Calculated properties

- a regular O atom (as a self-trapping site) near the interface of amorphous HfO2 on amorphous InGaZn4O7, 2.3 Å into the amorphous InGaZn4O7 from interface 2, at a site bonded to 1 Ga + 1 In + 1 Zn: TASK (remark: one site in one model; shallow levels aren't counted; a stable charge may be missing) equilibrium charge state over the entire bandgap of amorphous InGaZn<sub>4</sub>O<sub>7</sub> 0.00 e